Computed values

ordered Sn₀.₂₅Ge₀.₅Si₀.₂₅O₂ (Cmmm, no. 65); PET-OMAD-S (machine-learned potential) (remark: without LO-TO splitting); highest zone-center phonon: 828 cm⁻¹